When double perovskite Sr2YOsO6 (T = 300 K) is calculated with r2SCAN, the phonon thermal conductivity is 3.5 W/(m·K), the κL (isotopically pure) is 3.5 W/(m·K), the phonon thermal conductivity for a grain size of 100 nm is 2.5 W/(m·K), the lattice contribution to the thermal diffusivity is 1.4 mm²/s, the ρc_v is 2.44 MJ/(m³ K) and the heat-capacity-weighted mean anharmonic linewidth relative to frequency (%) is 2.4. When SrCa2As2 [P-3m1] (T = 300 K) is calculated with r²SCAN+rVV10, the lattice contribution to the thermal conductivity along a within one grain of size 100 nm is 2.5 W/(m·K), the intragranular κ_lat along the b axis (grain size 100 nm) is 2.5 W/(m·K) and the phonon thermal conductivity in the c direction inside one 100 nm grain is 2.8 W/(m·K). We ran r²SCAN+rVV10 on PdSiSe3 [C2/m] and found that its NN Si–Se separation is 2.28 angstrom and its NN Pd–Se separation is 2.45 angstrom. We ran r²SCAN + spin-orbit coupling on valence-band holes in MgBeSi2P4 [I-4] and found that its thermopower at room temperature for a doping level of 1e+18 cm⁻³ is 597 μV K⁻¹, its thermopower at room temperature for a doping level of 1e+19 cm⁻³ is 401 μV K⁻¹, its thermopower at room temperature for a doping level of 1e+20 cm⁻³ is 218 μV K⁻¹ and its thermopower at room temperature for a doping level of 1e+21 cm⁻³ is 81 μV K⁻¹.